Compound; Symmetry; System; Functional; Result
MoGeSi; Cmmm; uniaxial strain ∥ [001]: -1.2%; GGA-PBE; "longest Si bond length in the first coordination shell 2.748 Å; average strain perpendicular to the loading direction 0.177 %"
Ni2CoSi6; Immm; biaxial ε_∥ = +1.5%, (001) plane; GGA-PBEsol; "longest Si bond length in the first coordination shell 2.345 Å; out-of-plane strain normal to (001) -1.005 %"
ordered NiGe0.5Si0.5; Pmm2; -; GGA-PBE; longest Si bond length in the first coordination shell 2.773 Å
ZrTi2VSi4; Pmmm; at 12 GPa; r2SCAN meta-GGA; "longest Si bond length in the first coordination shell 2.876 Å; relative volume change -7.412 %"
Ta3Si3C5; Cm; biaxial ε_∥ = +2%, (001) plane; GGA-PBEsol; "longest Si bond length in the first coordination shell 2.108 Å; out-of-plane strain normal to (001) -1.039 %"
PdNiSi2; P21/m; +1.5% biaxial strain in the (001) plane; GGA-PBEsol; "longest Si bond length in the first coordination shell 2.756 Å; out-of-plane strain normal to (001) -1.045 %"
ordered Ge0.25Si0.75; Cm; uniaxial strain ∥ [100]: +1%; GGA-PBEsol; "longest Si bond length in the first coordination shell 2.427 Å; average strain perpendicular to the loading direction -0.212 %"
Sn2HfSiO8; Cmm2; uniaxial strain ∥ [010]: -0.75%; GGA-PBEsol; "longest Si bond length in the first coordination shell 1.828 Å; average strain perpendicular to the loading direction 0.073 %"
NiPd2PtSi4; Pm; biaxial ε_∥ = -0.75%, (001) plane; GGA-PBEsol; "longest Si bond length in the first coordination shell 2.822 Å; out-of-plane strain normal to (001) 0.812 %"
HfTi3Si3Ge; Pm; +1% uniaxial strain along [001]; GGA-PBE; "longest Si bond length in the first coordination shell 2.873 Å; average strain perpendicular to the loading direction -0.281 %"
GeSiO4; Pc; +3% biaxial strain in the (001) plane; DFT-LDA; "longest Si bond length in the first coordination shell 1.625 Å; out-of-plane strain normal to (001) -0.524 %"
SnSi2CGe2; Imm2; biaxial ε_∥ = -1.2%, (001) plane; GGA-PBEsol; "longest Si bond length in the first coordination shell 2.338 Å; out-of-plane strain normal to (001) 1.190 %"
beta-silicon(IV) bromide; -; biaxial ε_∥ = +1%, (100) plane; r²SCAN+D3(BJ); "longest Si bond length in the first coordination shell 2.196 Å; out-of-plane strain normal to (100) -0.473 %"
ordered Sn0.5Ge0.25Si0.25; Cm; uniaxial strain ∥ [100]: -0.8%; GGA-PBE; "longest Si bond length in the first coordination shell 2.663 Å; average strain perpendicular to the loading direction 0.170 %"
SnGeSi4O12; C2; biaxial ε_∥ = -1%, (001) plane; GGA-PBE; "longest Si bond length in the first coordination shell 1.644 Å; out-of-plane strain normal to (001) 0.142 %"
ZrTiSi2; Pmc21; +1.2% biaxial strain in the (001) plane; GGA-PBEsol; "longest Si bond length in the first coordination shell 2.855 Å; out-of-plane strain normal to (001) -0.990 %"
ZnEuSiSe4; Ama2; biaxial ε_∥ = +1%, (010) plane; DFT-LDA; "longest Si bond length in the first coordination shell 2.313 Å; out-of-plane strain normal to (010) -0.516 %"
In2GeSiO7; Cm; uniaxial strain ∥ [010]: -2%; GGA-PBEsol; "longest Si bond length in the first coordination shell 1.653 Å; average strain perpendicular to the loading direction 0.701 %"
GeSi2O6; C222; -2.25% uniaxial strain along [001]; GGA-PBEsol; "longest Si bond length in the first coordination shell 1.619 Å; average strain perpendicular to the loading direction 0.969 %"
Re2YSiC; Cmcm; -; GGA-PBE; longest Si bond length in the first coordination shell 2.496 Å
Lu2Si2O7; C2/m; +1% biaxial strain in the (010) plane; GGA-PBEsol; "longest Si bond length in the first coordination shell 1.645 Å; out-of-plane strain normal to (010) -1.052 %"
ordered Si0.5Ge0.5; Pm; uniaxial strain ∥ [010]: -1.6%; GGA-PBE; "longest Si bond length in the first coordination shell 2.449 Å; average strain perpendicular to the loading direction 0.287 %"
Si3GeSn2; Imm2; uniaxial strain ∥ [010]: +1%; GGA-PBEsol; "longest Si bond length in the first coordination shell 2.585 Å; average strain perpendicular to the loading direction -0.233 %"
MoCrSi2; P21; -0.8% biaxial strain in the (001) plane; GGA-PBEsol; "longest Si bond length in the first coordination shell 3.050 Å; out-of-plane strain normal to (001) 0.581 %"